With optB88-vdW//r2SCAN+rVV10, we obtain for the reaction C3H9OSi* + H* → C3H10OSi at a full inhibitor layer of hexamethyldisilazane (bound by SiMe3(NHSiMe3) + H* → SiC3H9* + SiC3H11N; 2.5 per nm²) on a-HfO2 with an OH site density of 6.7 sites/nm² (1.19 nm² supercell) (remark: r2SCAN+rVV10 missed its lab check on layers' densities and losses; one patch of a glass that a learned potential made) an energy barrier of 0.74 eV, a ΔE_r (products adsorbed on the surface) of 0.72 eV, an overall reaction energy to the desorbed, non-interacting products of 2.25 eV and a gaseous product desorption energy of 1.53 eV.
Calculations on monoclinic (P21/c) ZrO2 with Ca on 3.12% of the cation sites and Mo on 3.12% of the cation sites (stress-free, one quasi-random Zr30CaMoO64 cell) with r2SCAN+rVV10 yield an effective coordination number of O of 3.4 and a mean bond length at O sites of 2.134 Å.